First-principles data

At the r2SCAN+U level, MgNi2O4 (space group I41/amd) shows a formation energy of -1.56 eV per atom. At the r2SCAN+U level, VLi2F5 (space group C2/c, No. 15) shows an incompressibility of 60 GPa. According to r²SCAN, a (110) slab of SnSr2S5 (space group P21212, No. 18) (remark: may be polar) has a specific surface energy of 0.64 J/m2. At the r2SCAN+rVV10 level, the (103) surface of ScAsTe (space group Pnma) shows a specific surface energy of 0.82 J/m2. According to r²SCAN, Zr5PS4 (space group Immm, No. 71) has a magnetic moment per atom of 0.00 Bohr magnetons per atom. According to r2SCAN+rVV10, Sn2HgMgP4 (space group I-4, No. 82) has an atomic volume of 24.9 Å3/atom. At the r2SCAN+U+rVV10 level, V3LiO6 (space group P1, No. 1) shows a magnetic moment per atom of 0.00 Bohr magnetons per atom. According to r²SCAN, a (100) slab of In5Mg7 (space group P4/mmm, No. 123) has a specific surface energy of 0.68 J/m2. According to r2SCAN+rVV10, a (102) slab of defect chalcopyrite Ga2CdTe4 (space group I-4, No. 82) has a specific surface energy of 0.50 J/m2. At the the RPA on the bulk modulus (on r2SCAN's orbitals) level, CdP2 (space group Pna21, No. 33) shows a bulk modulus in the random-phase approximation of 64.8 GPa. According to r²SCAN, RhMn2 (space group I4/mmm, No. 139) has an atomic volume of 14.1 Å3/atom. According to r²SCAN, a (100) slab of RuY2 (space group I4/mcm, No. 140) has a specific surface energy of 0.90 J/m2. According to r2SCAN+DMFT at 600 K with a fixed double counting, paramagnetic, Al3IrZr2 (space group R-3m, No. 166) (double counting: fixed, bands: r2scan, kelvin: 600) has a DMFT bandgap E_g in the PM phase of 0.0 eV, a ratio of the DMFT effective mass to the band mass of 1.01, a coefficient of the T-linear electronic heat capacity per formula unit in DMFT of 7.6 mJ/(mol K²), a long-time local moment from DMFT of 0.03 μ_B and an instantaneous local moment from dynamical mean-field theory of 1.258 μ_B. At the r²SCAN level, Bi2LuO4Br (space group P4/mmm, No. 123) shows a shear modulus of 43 GPa and an E-modulus of 110 GPa. According to r²SCAN, Pd7Mn3 (space group I4/mmm, No. 139) has a ρ of 10.19 g/cm^3, an E_compound − E_competing phases of 13 meV atom⁻¹, a cohesive energy E_c of 4.24 eV per atom and a density of states at the Fermi energy of 0.72 per eV per atom. According to r²SCAN, Ti6BAs2 (space group P-62m, No. 189) has an atomic volume of 14.8 Å3/atom.